formula	symmetry	case	theory	result
demicheleite-(Br) (bismuth sulfobromide)	-	ε_biax = +2% in the (010) plane, all other strains zero	PET-MAD-S 1.6+D3(BJ) (machine-learned potential)	elastic strain energy 2.954 meV atom⁻¹; mean in-plane stress (negative in compression) 0.818 GPa
Pb5STe4	I4/mmm, No. 139	ε_biax = -1% in the (001) plane	GFN1-xTB (tight binding)	elastic strain energy 4.582 meV atom⁻¹; mean in-plane stress (negative in compression) -2.613 GPa
W6Mo	Fmmm, No. 69	under uniaxial strain of -0.75% in the [010] direction	PET-OMat-S (machine-learned potential)	elastic strain energy 1.037 meV atom⁻¹; σ_uniaxial (tensile > 0) -2.708 GPa
Hf4S7Se	P3m1, No. 156	ε_biax = -1.5% in the (0001) plane	PBE+D3(BJ)	elastic strain energy 5.196 meV atom⁻¹; mean in-plane stress (negative in compression) -2.586 GPa
GeSi5C5Sn	Pm	-2% biaxial strain in the (001) plane	PET-MAD-S 1.6 (machine-learned potential)	elastic strain energy 12.04 meV atom⁻¹; mean in-plane stress (negative in compression) -7.859 GPa
HfTi5N6	C2/m	-1.6% uniaxial strain along [100]	MACE-MPA-0 (machine-learned potential)	elastic strain energy 3.214 meV atom⁻¹; σ_uniaxial (tensile > 0) -6.511 GPa
Co2GeSi	P2_1, No. 4	under uniaxial strain of -1% in the [100] direction	GGA-PBEsol	elastic strain energy 0.948 meV atom⁻¹; σ_uniaxial (tensile > 0) -2.681 GPa
Ruddlesden–Popper Li2La2Ti3O10	-	ε_biax = -0.75% in the (110) plane	PET-OMat-S+D3(BJ) (machine-learned potential)	elastic strain energy 0.920 meV atom⁻¹; mean in-plane stress (negative in compression) -1.661 GPa
Al4Se3S	P3m1, No. 156	ε_biax = -1.5% in the (0001) plane	PBE+D3(BJ)	elastic strain energy 4.183 meV atom⁻¹; mean in-plane stress (negative in compression) -1.884 GPa
ScLaBiFeO6	R3, No. 146	ε_biax = +0.8% in the (0001) plane	SevenNet-l3i5+D3(BJ) (machine-learned potential)	elastic strain energy 1.329 meV atom⁻¹; mean in-plane stress (negative in compression) 2.120 GPa
MnFe2Ni9	Cmmm, No. 65	ε_biax = -1.5% in the (001) plane, all other strains zero	MEAM (force field)	elastic strain energy 6.676 meV atom⁻¹; mean in-plane stress (negative in compression) -6.574 GPa
In2GaAlO6	P-6m2	-1.5% biaxial strain in the (11-20) plane	SevenNet-l3i5+D3(BJ) (machine-learned potential)	elastic strain energy 4.116 meV atom⁻¹; mean in-plane stress (negative in compression) -3.827 GPa
PbSc2B2O7	R32, No. 155	under uniaxial strain of +2% in the [0001] direction	GGA-PBE	elastic strain energy 1.319 meV atom⁻¹; σ_uniaxial (tensile > 0) 1.305 GPa
tetrataenite (FeNi)	-	ε_biax = +1% in the (001) plane	PET-OMat-S (machine-learned potential)	elastic strain energy 1.377 meV atom⁻¹; mean in-plane stress (negative in compression) 1.949 GPa
GaAlO3	Cm, No. 8	ε_biax = -0.75% in the (001) plane	GGA-PBEsol	elastic strain energy 1.236 meV atom⁻¹; mean in-plane stress (negative in compression) -2.551 GPa
BiSb3SeTe5	Cm, No. 8	ε_biax = -4.5% in the (100) plane	PBE+D3	elastic strain energy 32.08 meV atom⁻¹; mean in-plane stress (negative in compression) -3.629 GPa